DFT results

| Crystal | Symmetry | System | Theory | Remark | Result |
|---|---|---|---|---|---|
| hydroxylated monoclinic HfO₂ (1̄11) facet with 2.3 terminal OH and 2.3 μ-OH groups per nm² | - | N atom (in C9H17HfN2; bonded to 2 C and Hf, and to Hf of the surface; one of 2 alike) of the adsorbed product of the step O-H* + HfCp(NMe2)3 → O-Hf(C5H5)(NMe2)2* + HNMe2, coverage 0.76 per nm² | r2SCAN ΔSCF on r2SCAN+rVV10 geometries | not checked against measurements; the product may have lower forms | N 1s CLS referenced to N bonded to 2 C and Hf in free CpHf(NMe2)3, average of 3 like atoms 0.19 eV; initial-state term of the N 1s BE shift, ref. N bonded to 2 C and Hf in gaseous HfCp(NMe2)3 (average of 3 such atoms) 1.26 eV; ΔE_FS, final-state part of the N 1s CLS referenced to N bound to 2 C and Hf in gaseous CpHf(NMe2)3, mean of 3 such atoms -1.07 eV |
| hydroxyl-covered (0001) face of alpha-Al₂O₃ bearing 15.3 bridged OH groups per square nanometre | - | N atom (in C12H29N3Ta; bonded to 2 C and Ta; one of 2 alike) of the adsorbed product of the step O-H* + Ta(NtBu)(NEt2)3 → O-Ta(NtBu)(NEt2)2* + HNEt2, coverage 0.73 per nm² | r2SCAN ΔSCF on r2SCAN+rVV10 geometries | not checked against measurements; the product may have lower forms | N 1s chemical shift referenced to N bonded to 2 C and Ta in gaseous tert-butylimidotris(diethylamido)tantalum -1.42 eV; initial-state part of the N 1s shift (relative to N bonded to 2 C and Ta in gaseous Ta(NtBu)(NEt2)3) -0.70 eV; final-state (screening) part of the N 1s shift (relative to N bonded to 2 C and Ta in gaseous Ta(NtBu)(NEt2)3) -0.72 eV |
| pseudomorphic Al0.25Ga0.75N on GaN(0001) | - | N atom (bonded to 3 Ga at 1.91 to 1.95 Å and 1 Al at 1.92 Å; 2.3 Å from the defect's centre; 6.1 Å into the Al0.25Ga0.75N from the interface at the Ga face (0001) of GaN) at interstitial H (charge -1; 4.8 Å into the Al0.25Ga0.75N from the interface at the Ga face (0001) of GaN) in a stack | PBEsol ΔSCF on HSE06 geometries | atoms' shifts narrowly missed their lab check; one small model of the interface; the alloy is an ordered stand-in; includes this model's interface dipole | N 1s CLS vs. the mean BE in the defect-free GaN interior -0.60 eV; nitrogen 1s chemical shift excluding final-state screening, referred to the average photoemission line inside the GaN without the defect -0.70 eV; ΔE_B(N 1s), final-state component, referred to the average line inside the GaN in the defect-free structure 0.10 eV |
| bare β-Ga2O3(010) | - | N atom (in C2H6N; bonded to 2 C, and to 2 Ga of the surface) of reacted SiMe2(NMe2)2 (split into C4H12NSi (on Ga and O) and C2H6N (on Ga)), coverage 0.73 per nm² | PBEsol ΔSCF on r2SCAN+rVV10 geometries | not checked against measurements; the surface is metastable, as it has a lower form; other products may be lower | N 1s CLS (ref.: N bonded to 2 C and 1 Si in BDMADMS gas) 1.34 eV |
| β-Si₃N₄ | - | defect pair of C on the Si site and Hf on the Si site, charge -2, atom: N with 1 C at 1.31 Å, 1 Si at 1.74 Å and 1 Hf at 2.11 Å, 1.3 Å from the defect | r2SCAN ΔSCF | such values missed their lab check | N 1s XPS chemical shift vs. the equivalent site in the defect-free crystal -0.50 eV; N 1s core-level shift with respect to the site-averaged pristine bulk value -0.81 eV; initial-state component of the nitrogen 1s XPS chemical shift, referenced to the same crystallographic site in the defect-free host -0.21 eV; final-state relaxation contribution to the N 1s BE shift from the perfect-lattice value at the same site -0.29 eV |
| bare Ir(111) | - | N atom (in a molecule with no bond to the surface; bonded to 2 C and Si) of intact adsorbed SiH3(NiPr2), coverage 0.98 per nm² | r2SCAN ΔSCF on r2SCAN+rVV10 geometries | not checked against measurements; at best metastable, as a reacted form is lower | ΔBE(N 1s) vs. N bonded to 2 C and Si in SiH₃(NiPr₂)(g) (adsorbate-free surface work function added) -0.72 eV; initial-state part of the N 1s shift (relative to N bonded to 2 C and Si in gaseous SiH3(NiPr2), after adding the adsorbate-free surface's work function) 0.89 eV; final-state (screening) part of the N 1s shift (relative to N bonded to 2 C and Si in gaseous SiH3(NiPr2), after adding the adsorbate-free surface's work function) -1.61 eV |
| (OH + H)/Si(100)-(2×1) (one pair per dimer, all OH on one side of the row) | - | N atom (in a molecule with no bond to the surface; bonded to N and C; accepting an H bond from O) of intact adsorbed benzotriazole, coverage 0.85 per nm² | PBEsol ΔSCF on r2SCAN+rVV10 geometries | not checked against measurements; the surface is metastable, as it has a lower form; less sure, as electrons probably drifted into a level that the hole pulls down | core-level N 1s binding-energy shift (relative to N bonded to N and C in gaseous benzotriazole) -0.32 eV |
| Si₀.₅Ge₀.₅(100) with Si–OH and Ge–H on every dimer, alternating sides along the dimer row | - | N atom (in F2N; bonded to 2 F, and to Ge of the surface) of reacted NF3 (split into F2N (on Ge) and F (on Si)), coverage 0.82 per nm² | PBEsol ΔSCF on r2SCAN+rVV10 geometries | not checked against measurements; one random arrangement of the alloy; other products may be lower; less sure, as electrons probably drifted into a level that the hole pulls down | N 1s binding energy shift relative to N bonded to 3 F in gas-phase NF₃ -7.86 eV |
| zinc-blende GaP | F-43m | Mg on Ga's site next to N on P's site, charge -1, atom: N with 3 Ga at 2.00 Å and 1 Mg at 2.11 Å, part of the defect | r2SCAN ΔSCF | such values missed their lab check; one k-point can split like atoms by about 0.3 eV | N 1s binding energy minus that of nitrogen substituting for phosphorus in charge state 0 -0.76 eV; initial-state component of the N 1s XPS chemical shift, referenced to nitrogen substituting for phosphorus in the 0 charge state -0.95 eV; final-state contribution to the N 1s core-level shift relative to N on the P site in charge state 0 0.19 eV |
| sinoite (Si₂N₂O) | - | Sc on the Si site, charge -1, atom: N with 2 Si at 1.66 Å and 1 Sc at 2.00 Å, 2.0 Å from the defect | PBEsol ΔSCF on r2SCAN geometries | such values missed their lab check | N 1s core-level shift relative to the perfect crystal -1.93 eV |
| Si₃N₄/Al₀.₂₅Ga₀.₇₅N system (polar Al₀.₂₅Ga₀.₇₅N orientations) | - | N atom (bonded to 2 Si at 1.72 to 1.76 Å and 1 Ga at 1.97 Å; 0.0 Å from the defect's centre; 1.3 Å into the amorphous Si3N4 from the interface at the metal face (0001) of Al0.25Ga0.75N) at an N dangling bond (backed by two Si and one Ga) (charge +1; 1.3 Å into the amorphous Si3N4 from the interface at the metal face (0001) of Al0.25Ga0.75N) in a stack | PBEsol ΔSCF on HSE06 geometries | atoms' shifts narrowly missed their lab check; one small model of the interface; includes a wider rearrangement of the stack; includes this model's interface dipole | N 1s CLS vs. the mean BE in the defect-free Al₀.₂₅Ga₀.₇₅N interior 0.31 eV; nitrogen 1s chemical shift excluding final-state screening, referred to the average photoemission line inside the Al₀.₂₅Ga₀.₇₅N without the defect 0.06 eV; ΔE_B(N 1s), final-state component, referred to the average line inside the Al₀.₂₅Ga₀.₇₅N in the defect-free structure 0.25 eV |
| h-BN | - | defect pair of Be on the B site and a N vacancy, at the measured lattice, charge -2, atom: N with 2 B at 1.40 to 1.41 Å and 1 Be at 1.60 Å, 1.6 Å from the defect | HSE06 ΔSCF on r2SCAN geometries | such values missed their lab check | N 1s core-level shift relative to the perfect crystal -3.32 eV |